First-principles data

Compound, System, Functional, Remark, Thermodynamic energy threshold E_thr at 0 K [eV]
dissociative electron capture by gaseous CF3CH2 to form the CF3⁻ anion and neutral CH2, "parent molecule: 2,2,2-trifluoroethyl radical", ωB97M-V//ωB97X-D3(BJ), not checked against measurements, 2.81
dissociative electron attachment to gas-phase GeCl(OH) yielding Ge(OH)⁻ + Cl, -, r²SCAN-D4//ωB97X-D3(BJ), not checked against measurements, 3.59
the gas-phase dissociative ionization e⁻ + Ti(NH2)(NMe2)2 → Ti(NH2)(NMe2)⁺ + NMe2 + 2 e⁻, -, PBE0-D3(BJ)//ωB97X-D3(BJ), not checked against measurements, 9.45
H⁻ + Al(OH)⁺ ion-pair channel of gas-phase AlH(OH) under electron impact, -, B2GP-PLYP-D3(BJ)//ωB97X-D3(BJ), not checked against measurements, 9.80
neutral loss of H2O on electron ionization of gaseous BF(OH2) (products: BF⁺ + H2O + 2 e⁻), -, PBE0-D3(BJ)//ωB97X-D3(BJ), not checked against measurements; the neutral has a lower form, 10.91
the gas-phase ion-pair formation e⁻ + BeMe → Be⁺ + CH3⁻ + e⁻, -, ωB97M-V//ωB97X-D3(BJ), not checked against measurements, 11.08
gas-phase dissociative ionization e⁻ + InMe3(OH2) → InMe2(OH2) + CH3⁺ + 2 e⁻, -, ωB97M-V//ωB97X-D3(BJ), not checked against measurements, 12.57
gas-phase dissociative ionization e⁻ + ZnEtCl → ZnEt + Cl⁺ + 2 e⁻, -, r²SCAN-D4//ωB97X-D3(BJ), not checked against measurements, 17.63
gas-phase ion-pair formation e⁻ + ZnMe(OtBu) → ZnMe⁻ + OtBu⁺ (rearranged) + e⁻, -, B2GP-PLYP-D3(BJ)//ωB97X-D3(BJ), not checked against measurements, 8.95
dissociative electron capture by gaseous CF3CHFCHF2 to form the CF3CHF⁻ anion and neutral CHF2, "parent molecule: 1,1,1,2,3,3-hexafluoropropane", r²SCAN-D4//ωB97X-D3(BJ), not checked against measurements, 2.24
gas-phase dissociative ionization e⁻ + SnF4(NMe3) → SnF3(NMe3) + F⁺ + 2 e⁻, -, r²SCAN-D4//ωB97X-D3(BJ), not checked against measurements, 22.30
neutral loss of OH on electron ionization of gaseous Ca(OH)2 (products: Ca(OH)⁺ + OH + 2 e⁻), -, B2GP-PLYP-D3(BJ)//ωB97X-D3(BJ), not checked against measurements, 10.10